harmonic transition-state theory on r²SCAN+rVV10//rev-vdW-DF2 run on CH3C(O)CHC(O)CH2O(a) → CH3C(O)CHC(CH2)O(a) + O(a) on the Cu(111) facet (remark: the same calculation in rev-vdW-DF2 missed its lab check on barriers) finished: 200 °C forward rate constant, log10(k/s⁻¹) = 2.6, 300 °C forward rate constant, log10(k/s⁻¹) = 4.4, 400 °C forward rate constant, log10(k/s⁻¹) = 5.6, log10 of the backward rate constant in site⁻¹ s⁻¹ at 300 °C and unit coverages = 3.4
harmonic transition-state theory on r²SCAN+rVV10//rev-vdW-DF2 run on Al(CH3)2Br* → Al(CH3)Br* + CH3* on Mo(111) (remark: the same calculation in rev-vdW-DF2 missed its lab check on barriers) finished: 200 °C forward rate constant, log10(k/s⁻¹) = 7.3, 300 °C forward rate constant, log10(k/s⁻¹) = 8.2, 400 °C forward rate constant, log10(k/s⁻¹) = 8.8, log10 of the backward rate constant in site⁻¹ s⁻¹ at 300 °C and unit coverages = 8.4, log10 of the probability of reaction per surface impingement from the gas at 300 °C = 0.0
harmonic transition-state theory on RPBE//rev-vdW-DF2 run on elementary step O2* → 2O* on Ru(0001) with an O precoverage of 11.8 × 10¹⁴ atoms/cm², 1.02 nm² cell finished: 200 °C forward rate constant, log10(k/s⁻¹) = 11.2, 300 °C forward rate constant, log10(k/s⁻¹) = 11.5, 400 °C forward rate constant, log10(k/s⁻¹) = 11.7, log10 of the backward rate constant in site⁻¹ s⁻¹ at 300 °C and unit coverages = -10.6
harmonic transition-state theory on optB88-vdW//rev-vdW-DF2 run on reaction Ti(N(CH3)2)Cl* → Ti(N(CH3)2)* + Cl* on Al-terminated γ-TiAl(110) (remark: the same calculation in rev-vdW-DF2 missed its lab check on barriers) finished: 200 °C forward rate constant, log10(k/s⁻¹) = 1.9, 300 °C forward rate constant, log10(k/s⁻¹) = 3.7, 400 °C forward rate constant, log10(k/s⁻¹) = 5.0, log10 of the backward rate constant in site⁻¹ s⁻¹ at 300 °C and unit coverages = 12.7
harmonic transition-state theory on RPBE//rev-vdW-DF2 run on CCCCC(a) → CCC(a) + C2(a), CoAl(110), Al/Co termination finished: 200 °C forward rate constant, log10(k/s⁻¹) = -0.4, 300 °C forward rate constant, log10(k/s⁻¹) = 2.0, 400 °C forward rate constant, log10(k/s⁻¹) = 3.6
harmonic transition-state theory on rev-vdW-DF2 run on formation of adsorbed cyclopentadiene and H* from cyclo[CH2CH2CHCHCH]* on W(110) (remark: this method missed its lab check on barriers) finished: 200 °C forward rate constant, log10(k/s⁻¹) = 12.1, 300 °C forward rate constant, log10(k/s⁻¹) = 12.3, 400 °C forward rate constant, log10(k/s⁻¹) = 12.4, log10 of the backward rate constant in site⁻¹ s⁻¹ at 300 °C and unit coverages = 6.1
harmonic transition-state theory on r²SCAN+rVV10//rev-vdW-DF2 run on surface reaction SiCl3N(CH3)2_ads → SiCl2N(CH3)2_ads + Cl_ads on C54-type TiSi2(131) terminated by both Si and Ti atoms (axis convention a < b < c) (remark: the same calculation in rev-vdW-DF2 missed its lab check on barriers) finished: 200 °C forward rate constant, log10(k/s⁻¹) = 10.3, 300 °C forward rate constant, log10(k/s⁻¹) = 10.7, 400 °C forward rate constant, log10(k/s⁻¹) = 10.9, log10 of the backward rate constant in site⁻¹ s⁻¹ at 300 °C and unit coverages = -8.1, log10 of the probability of reaction per surface impingement from the gas at 300 °C = 0.0
harmonic transition-state theory on rev-vdW-DF2 run on the reaction SiHCH3* → SiCH3* + H* on Si-terminated hexagonal MoSi2(10-11) (remark: this method missed its lab check on barriers; no saddle was found on the path) finished: 200 °C forward rate constant, log10(k/s⁻¹) = 13.0, 300 °C forward rate constant, log10(k/s⁻¹) = 13.1, 400 °C forward rate constant, log10(k/s⁻¹) = 13.1, log10 of the backward rate constant in site⁻¹ s⁻¹ at 300 °C and unit coverages = 8.7
harmonic transition-state theory on RPBE//rev-vdW-DF2 run on reaction Cu(dmap)2* → Cu(dmap)* + dmap* on Al-terminated θ-CuAl2(001) precovered with 5.5 CH3 per nm², 1.83 nm² cell, dmap: 1-dimethylamino-2-propoxide (remark: the surface itself rearranges; the layer rearranges into a higher form than its reference, and a lower one may exist; may be too fast, as any rise to the separated fragments isn't counted) finished: 200 °C forward rate constant, log10(k/s⁻¹) = 10.9, 300 °C forward rate constant, log10(k/s⁻¹) = 11.1, 400 °C forward rate constant, log10(k/s⁻¹) = 11.3, log10 of the unblocked reaction probability per gas-surface encounter at 300 °C (no blocking by the layer) = -4.3
harmonic transition-state theory on rev-vdW-DF2 run on dissociation of SiH3N(CH3)2* into SiH2N(CH3)2* and H* on the Si-terminated CoSi2(111) surface precovered with 16.1 Si atoms/nm², 1.12 nm² cell (remark: this method missed its lab check on clean surfaces' barriers; may be too fast, as any rise to the separated fragments isn't counted) finished: 200 °C forward rate constant, log10(k/s⁻¹) = 8.6, 300 °C forward rate constant, log10(k/s⁻¹) = 9.3, 400 °C forward rate constant, log10(k/s⁻¹) = 9.7, log10 of the probability of reaction per surface impingement from the gas at 300 °C = -3.0
harmonic transition-state theory on RPBE//rev-vdW-DF2 run on cyclo[CCCH2CH2CCHCH2CH2](ads) + O(ads) → cyclo[CCCH2CH2CHCCH2CH](ads) + OH(ads) on Ir(211) (remark: the barrier may be too low, as DFT didn't follow the whole path) finished: log10 of the forward rate constant in s⁻¹ at 200 °C, per site at unit coverages = -12.9, log10 of the forward rate constant in s⁻¹ at 300 °C, per site at unit coverages = -8.3, log10 of the forward rate constant in s⁻¹ at 400 °C, per site at unit coverages = -5.1, log10 of the backward rate constant in site⁻¹ s⁻¹ at 300 °C and unit coverages = -7.5
harmonic transition-state theory on rev-vdW-DF2 run on elementary step AlClI3* → AlI3* + Cl* at the Al/Rh-terminated (110) surface of RhAl (remark: this method missed its lab check on barriers; only an estimate, as no saddle converged; further bonds break past the saddle) finished: 200 °C forward rate constant, log10(k/s⁻¹) = 8.2, 300 °C forward rate constant, log10(k/s⁻¹) = 9.1, 400 °C forward rate constant, log10(k/s⁻¹) = 9.7, log10 of the backward rate constant in site⁻¹ s⁻¹ at 300 °C and unit coverages = 5.4
harmonic transition-state theory on RPBE//rev-vdW-DF2 run on Al(acac)(CH3)2* → Al(CH3)2* + acac* on the Al/Sc-terminated Al3Sc(111) surface, acac: acetylacetonate (remark: an earlier saddle may be higher; the reactant is unbound in this method, so this means little) finished: 200 °C forward rate constant, log10(k/s⁻¹) = 9.3, 300 °C forward rate constant, log10(k/s⁻¹) = 10.0, 400 °C forward rate constant, log10(k/s⁻¹) = 10.5
harmonic transition-state theory on RPBE//rev-vdW-DF2 run on elementary step Ni(CH3N(CH2)CH2CH2N(CH3)CH3)Cl2* ⟶ NiCl2* + CH3N(CH2)CH2CH2N(CH3)CH3* on Ni/Si-terminated NiSi(111) (remark: the barrier may be far too high, as the path may not begin at the reactant's lowest pose; no saddle, as the path falls straight to the products) finished: 200 °C forward rate constant, log10(k/s⁻¹) = 8.9, 300 °C forward rate constant, log10(k/s⁻¹) = 9.5, 400 °C forward rate constant, log10(k/s⁻¹) = 9.9, log10 of the backward rate constant in site⁻¹ s⁻¹ at 300 °C and unit coverages = 9.3
harmonic transition-state theory on rev-vdW-DF2 run on scission of SiHI* into SiH* and I* on the (100) face of the δ phase of Ni2Si terminated by Ni (axes b < a < c) (remark: this method missed its lab check on barriers) finished: 200 °C forward rate constant, log10(k/s⁻¹) = 8.7, 300 °C forward rate constant, log10(k/s⁻¹) = 9.4, 400 °C forward rate constant, log10(k/s⁻¹) = 9.8, log10 of the backward rate constant in site⁻¹ s⁻¹ at 300 °C and unit coverages = 6.3
harmonic transition-state theory on RPBE//rev-vdW-DF2 run on the reaction SiHCl3* → SiHCl2* + Cl* on Si-terminated MnP-type RhSi(011) (axes b < a < c) (remark: the path may rise further; only an estimate, as no saddle converged; the reactant is unbound in this method, so this means little) finished: 200 °C forward rate constant, log10(k/s⁻¹) = 9.4, 300 °C forward rate constant, log10(k/s⁻¹) = 9.9, 400 °C forward rate constant, log10(k/s⁻¹) = 10.3
harmonic transition-state theory on rev-vdW-DF2 run on MoO(NH2)* decomposition to Mo(NH2)* + O* over Mo/N-terminated β-Mo2N(001) (remark: this method missed its lab check on barriers) finished: 200 °C forward rate constant, log10(k/s⁻¹) = -6.1, 300 °C forward rate constant, log10(k/s⁻¹) = -2.7, 400 °C forward rate constant, log10(k/s⁻¹) = -0.3, log10 of the backward rate constant in site⁻¹ s⁻¹ at 300 °C and unit coverages = 10.2
harmonic transition-state theory on r²SCAN+rVV10//rev-vdW-DF2 run on TiNBr3* decomposition to TiBr3* + N* on the mixed N–Ti termination of TiN(100) (remark: the same calculation in rev-vdW-DF2 missed its lab check on barriers; the saddle has no imaginary mode on a rigid slab) finished: 200 °C forward rate constant, log10(k/s⁻¹) = -16.0, 300 °C forward rate constant, log10(k/s⁻¹) = -10.9, 400 °C forward rate constant, log10(k/s⁻¹) = -7.4, log10 of the backward rate constant in site⁻¹ s⁻¹ at 300 °C and unit coverages = 11.4
harmonic transition-state theory on rev-vdW-DF2 run on reaction H2* → 2 H* on Al/Ni-terminated NiAl(110) precovered with 7.5 Al(CH3) per nm², 0.94 nm² cell (remark: this method missed its lab check on clean surfaces' barriers; the layer rearranges into a higher form than its reference, and a lower one may exist; a lower path, on which other bonds change too, may exist; DFT didn't follow the whole path) finished: 200 °C forward rate constant, log10(k/s⁻¹) = -4.0, 300 °C forward rate constant, log10(k/s⁻¹) = -1.6, 400 °C forward rate constant, log10(k/s⁻¹) = 0.2, log10 of the backward rate constant in site⁻¹ s⁻¹ at 300 °C and unit coverages = -0.4, log10 of the unblocked reaction probability per gas-surface encounter at 300 °C (no blocking by the layer) = -13.2
harmonic transition-state theory on r²SCAN+rVV10//rev-vdW-DF2 run on SiHCl(a) → SiH(a) + Cl(a) on the Ni(111) facet (remark: the same calculation in rev-vdW-DF2 missed its lab check on barriers) finished: 200 °C forward rate constant, log10(k/s⁻¹) = 11.4, 300 °C forward rate constant, log10(k/s⁻¹) = 11.6, 400 °C forward rate constant, log10(k/s⁻¹) = 11.7, log10 of the backward rate constant in site⁻¹ s⁻¹ at 300 °C and unit coverages = 6.8
harmonic transition-state theory on r²SCAN+rVV10//rev-vdW-DF2 run on reaction of adsorbed SiCl with adsorbed H to give adsorbed HCl and adsorbed Si on the Si-terminated (10-12) surface of NbSi2 (remark: the same calculation in rev-vdW-DF2 missed its lab check on barriers) finished: log10 of the forward rate constant in s⁻¹ at 200 °C, per site at unit coverages = -8.4, log10 of the forward rate constant in s⁻¹ at 300 °C, per site at unit coverages = -4.6, log10 of the forward rate constant in s⁻¹ at 400 °C, per site at unit coverages = -2.0, log10 of the backward rate constant in site⁻¹ s⁻¹ at 300 °C and unit coverages = 9.3
harmonic transition-state theory on optB88-vdW//rev-vdW-DF2 run on reaction AlH2(iPr-amd)* → AlH(iPr-amd)* + H* on Co(0001), iPr-amd: N,N'-diisopropylacetamidinate (remark: the same calculation in rev-vdW-DF2 missed its lab check on barriers) finished: 200 °C forward rate constant, log10(k/s⁻¹) = 10.9, 300 °C forward rate constant, log10(k/s⁻¹) = 11.1, 400 °C forward rate constant, log10(k/s⁻¹) = 11.3, log10 of the probability of reaction per surface impingement from the gas at 300 °C = 0.0
harmonic transition-state theory on rev-vdW-DF2 run on reaction Ru(CH3C(O)CC(CH3)O)(acac)* → Ru(acac)* + CH3C(O)CC(CH3)O* on Al-terminated RuAl(100), acac: acetylacetonate (remark: this method missed its lab check on barriers; the barrier may be far too high, as the path may not begin at the reactant's lowest pose) finished: 200 °C forward rate constant, log10(k/s⁻¹) = -13.0, 300 °C forward rate constant, log10(k/s⁻¹) = -8.2, 400 °C forward rate constant, log10(k/s⁻¹) = -4.8, log10 of the backward rate constant in site⁻¹ s⁻¹ at 300 °C and unit coverages = -4.9
harmonic transition-state theory on optB88-vdW//rev-vdW-DF2 run on reaction AlH(N(CH3)2)* → Al(N(CH3)2)* + H* on Al-terminated Al3Ta(110) (remark: the same calculation in rev-vdW-DF2 missed its lab check on barriers) finished: 200 °C forward rate constant, log10(k/s⁻¹) = 4.4, 300 °C forward rate constant, log10(k/s⁻¹) = 5.9, 400 °C forward rate constant, log10(k/s⁻¹) = 7.0